Computed values

Q: What does r²SCAN give for Ca$_{25}$NiS$_{24}$ (Immm)?
A: The crystallographic density D$_x$ is 2.64 g/cm³, the signed distance to the hull of all other phases (positive above) is 32 meV atom⁻¹ and the crystal binding energy relative to isolated atoms is 4.88 eV atom⁻¹.

Task: estimate the r²SCAN result for Lu$_2$Si$_3$O$_3$N$_4$ (P-42$_1$m).
Answer: total magnetic moment per atom 0.0 μB per atom

Q: What does r²SCAN give for ScWB$_3$ (Cmcm)?
A: The crystallographic density D$_x$ is 8.74 g/cm³, the signed distance to the hull of all other phases (positive above) is 38 meV atom⁻¹, the crystal binding energy relative to isolated atoms is 6.83 eV atom⁻¹ and the DOS at E$_F$ is 0.16 per eV per atom.

Q: What does r²SCAN give for CaAl$_3$ (R-3m)?
A: The mean atomic volume is 20 Å³/atom.